According to DFT (LDA), a neutral H interstitial in Si2GeSn (space group P3m1) (36-atom cell, from the pure elements) (remark: doubtful: it includes the strain energy of another functional's geometry) has a defect formation energy of 0.64 eV. According to TPSS, neutral interstitial B (B_i) in hafnium digermanide (HfGe2) (space group Cmcm) (Hf-rich environment, 30 atoms per supercell) (remark: doubtful: it includes the strain energy of another functional's geometry) has a defect formation energy of 2.66 eV. According to DFT-PBE, a neutral missing Mo atom (v_Mo) in MoZrSi (space group Fmmm) (relative to the pure elements, supercell of 24 atoms) has a defect formation energy of 3.04 eV. At the DFT-PBEsol level, a neutral Pt-on-Ca antisite in CaPt3O4 (space group Pm-3n) (32-atom cell, from the pure elements) (remark: doubtful: it includes the strain energy of another functional's geometry) shows a defect formation energy of 9.33 eV. At the PET-MAD-S 1.6 (machine-learned potential) level, a neutral Nb vacancy in TiNbB2 (space group Amm2) (28-atom cell, from the pure elements) shows a defect formation energy of 4.93 eV. According to BLYP, a neutral missing Sn atom (v_Sn) in SnHgMg6 (space group P4/mmm) (relative to the pure elements, supercell of 32 atoms) (remark: doubtful: it includes the strain energy of another functional's geometry) has a defect formation energy of 1.03 eV. According to PET-OMAD-S (machine-learned potential), a neutral missing As atom (v_As) (site 2 of 2) in Al2In2As3P (space group Fmm2) (relative to the pure elements, supercell of 40 atoms) has a defect formation energy of 2.68 eV. According to r2SCAN+rVV10, a neutral Ge vacancy in GeSb2Se4 (space group R3m) (28-atom cell, from the pure elements) (remark: doubtful: it includes the strain energy of another functional's geometry) has a defect formation energy of 1.19 eV. At the DFT-PBEsol level, a neutral missing O atom (v_O) (site 4 of 8) in Ta2ScLaO8 (space group Cm) (relative to the pure elements, supercell of 24 atoms) (remark: doubtful: it includes the strain energy of another functional's geometry) shows a defect formation energy of 6.66 eV. According to PET-OMat-S (machine-learned potential), a neutral missing Ga atom (v_Ga) in GaIn2Sb3 (space group P3m1) (relative to the pure elements, supercell of 24 atoms) has a defect formation energy of 1.94 eV. According to BLYP, a neutral H interstitial in SrAgAs (space group P63/mmc) (24-atom cell, from the pure elements) (remark: doubtful: it includes the strain energy of another functional's geometry) has a defect formation energy of 0.94 eV. At the DFT-PBEsol level, a neutral missing Ce atom (v_Ce) in ceria (CeO2) (Ce-rich environment, 24 atoms per supercell) shows a defect formation energy of 17.13 eV. At the PET-OMAD-S (machine-learned potential) level, a neutral Ge-on-Si antisite (Ge_Si) (site 4 of 5) in GeSi5C6 (space group P3m1) (relative to the pure elements, supercell of 48 atoms) shows a defect formation energy of 1.34 eV. At the DFT-PBEsol level, a neutral Si interstitial in HfSi3O8 (space group C2) (24-atom cell, from the pure elements) shows a defect formation energy of 3.11 eV. At the DFT-PBEsol level, a neutral As-on-Sb antisite (As_Sb) (site 1 of 2) in Ga5PAs2Sb2 (space group Cm) (relative to the pure elements, supercell of 30 atoms) shows a defect formation energy of -0.54 eV. According to WC, a neutral O interstitial in Sc3AlN4 (space group P4/mmm) (32-atom cell, from the pure elements) (remark: doubtful: it includes the strain energy of another functional's geometry) has a defect formation energy of -0.78 eV.